Computed values

With r²SCAN, we obtain for the neutral fluorine interstitial (Fᵢ) in magnesium oxide (MgO) (54 atoms per supercell) a total spin moment per cell of 1 μ_B and a largest local spin magnetic moment μ_spin of 0.636 μ_B.
Calculations on Sb substituting for Si (site 2 of 2) in SiO2 [P21] (1 in 12) with PBEsol yield a total spin moment per cell of 1.001 μ_B and a largest local spin magnetic moment μ_spin of 0.215 μ_B.
Calculations on a neutral yttrium vacancy defect (Vac_Y) in yttrium aluminum oxide (YAlO₃) [R32] (40 atoms per supercell) with r²SCAN yield a total spin moment per cell of 3 μ_B and a largest local spin magnetic moment μ_spin of 0.467 μ_B.
With LDA, we obtain for indium at the zinc position (In_Zn) (next to 4 S) in CdZnSSe [P3m1] (12.5% In-doped) (remark: doubtful) a total spin moment per cell of 0.001 μ_B and a largest local spin magnetic moment μ_spin of 0.000 μ_B.
Calculations on germanium at the aluminum position (Ge_Al) (site 1 of 3) in aluminum oxide (Al₂O₃) [R3̄] (6.25% Ge-doped) with PBEsol yield a total spin moment per cell of 0.998 μ_B and a largest local spin magnetic moment μ_spin of 0.356 μ_B.
With HSE06, we obtain for antimony at the germanium position (Sb_Ge) in ordered Ge₁.₅Si₁.₅N₄ [P6̄] (site fraction 1/6) (remark: doubtful) a total spin moment per cell of 0.000 μ_B and a largest local spin magnetic moment μ_spin of 0.000 μ_B.
With PBE, we obtain for germanium at the arsenic position (Ge_As) in CaAs₂O₆ [P3̄1m] (site fraction 1/6) a total spin moment per cell of 1 μ_B and a largest local spin magnetic moment μ_spin of 0.084 μ_B.
Calculations on bismuth at the selenium position (Bi_Se) in ordered SnS₁.₅Se₀.₅ [R3̄m] (site fraction 1/4) with PBEsol+D3(BJ) (remark: doubtful) yield a total spin moment per cell of 0.332 μ_B and a largest local spin magnetic moment μ_spin of 0.089 μ_B.
Calculations on a neutral aluminum vacancy defect (Vac_Al) (8-fold site) in intermetallic Ru₄CoNiAl₆ [Cmmm] (36 atoms per supercell) with PBEsol yield a total spin moment per cell of 2.613 μ_B and a largest local spin magnetic moment μ_spin of 0.794 μ_B.
Calculations on aluminum at the germanium position (Al_Ge) (site 5 of 5) in ordered Si₀.₅Ge₂.₅N₄ [Pm] (site fraction 1/10) with r²SCAN (remark: doubtful) yield a total spin moment per cell of 0.458 μ_B and a largest local spin magnetic moment μ_spin of 0.227 μ_B.
With BLYP, we obtain for a neutral silicon vacancy defect (Vac_Si) in β-Si₃N₄ (28 atoms per supercell) a total spin moment per cell of 3.926 μ_B and a largest local spin magnetic moment μ_spin of 0.817 μ_B.
Calculations on gallium at the silicon position (Ga_Si) in KAlSiO₄ [P31c] (site fraction 1/6) with PBEsol+D3(BJ) yield a total spin moment per cell of 1 μ_B and a largest local spin magnetic moment μ_spin of 0.191 μ_B.